Simulation summary

Al5Ru6Si [Cmmm] | r²SCAN | Ru 4d orbital occupancy per atom: 7.6 | occupied Ru 4d band center relative to the Fermi level: -2.26 eV | Al 3p orbital occupancy per atom: 2.0 | occupied Al 3p band center relative to the Fermi level: -3.83 eV | Si 3p orbital occupancy per atom: 2.5 | occupied Si 3p band center relative to the Fermi level: -4.39 eV
Tutton salt Rb2Mg(SO4)2·6H2O | r2SCAN shifted to the HSE06 gap | refractive index (589 nm, nearly ⊥ bc plane): 1.49 | refractive index at 589 nm for light polarized along b: 1.50 | principal index of refraction at λ = 589 nm with vibration direction 5° from c: 1.50; vs observed: refractive index 1.4745 (single crystal, at 718 nm, greatest principal value)
NpK2Br2Cl4 [C2/m] | r2SCAN+rVV10 | formation energy: -2.14 eV atom⁻¹
ScCo2Ni4 [I4/mmm] | r²SCAN (remark: metallic, and in good metals electrons carry most of the heat) | K/μ: 2.54 | longitudinal speed of sound: 5.86 km s⁻¹ | shear wave velocity: 2.98 km s⁻¹ | Debye sound velocity vD: 3.33 km s⁻¹ | Debye temperature TD: 433 K | glass limit of κ_lat: 1.2 W/(m K)
TaCuAg2S4 [Pmn21] | HSE06 | theoretical E_gap: 2.17 eV
In7Ag5Sr [Imm2] | r²SCAN | unscreened intraband plasma energy: 4.83 eV | lowest of the three principal unscreened plasma energies: 4.76 eV | energy of the lowest plasmon mode: 10.14 eV | Q_LSP (−ε′/ε″) at 633 nm: 0.93 | percentage of solar radiation absorbed by an opaque slab: 24 % | visible light transmission (VLT) through a 10 nm film: 18 %
C2H8N6O2 [Pna21] | r2SCAN+rVV10 | me* along b: 1.4 m₀ | me* along c: 3.9 m₀ | effective electron mass in the a direction: 5.4 m₀
AuYGe [P-62m] | r²SCAN | average QTAIM charge of Y: 1.72 e | average QTAIM charge of Au: -0.93 e | average QTAIM charge of Ge: -0.79 e
Pt4Pd4W [I4/mmm] | r²SCAN | free-carrier plasma frequency: 4.82 eV | root-mean-square Fermi velocity: 3.75 ×10⁵ m/s | ρλ: 9.47 ×10⁻¹⁶ Ω m² | smallest intraband plasma frequency: 4.40 eV | maximum plasma frequency: 5.01 eV | resistivity × MFP along the best axis: 8.94 ×10⁻¹⁶ Ω m²
BaPtIn2 [Cmcm] | r²SCAN | absorptive part of the interband relative permittivity at 3 eV: 11 | absorptive part of the interband relative permittivity at 5 eV: 4.8
CaTlF5 [C2/c] | r²SCAN | electric field gradient Vzz at Tl: -24.0 ×10²¹ V/m² | asymmetry parameter of the electric field gradient at Tl: 0.63 | electric field gradient Vzz at Ca: 3.44 ×10²¹ V/m² | asymmetry parameter of the electric field gradient at Ca: 0.97 | magnitude of CQ(Ca): 3.39 MHz | maximum calcium nuclear quadrupole resonance (NQR) frequency: 0.654 MHz
PdZnSrF6 [P312] | HSE06 | theoretical E_gap: 4.16 eV